Computed values

At the a search for surface states (r2SCAN) level, ordered BeSe0.5S0.5 (P63mc) shows a computed energy range of the band gap covered by surface states of 0.37 eV, a computed extent of occupied surface states into the band gap of 0.00 eV and a computed extent of unoccupied surface states into the band gap of 0.37 eV. At the DD-RSH-CAM with spin-orbit coupling level, BaGe4O9 (P321) shows a computed bandgap difference (lowest direct − fundamental, DD-RSH-CAM) of 0.00 eV.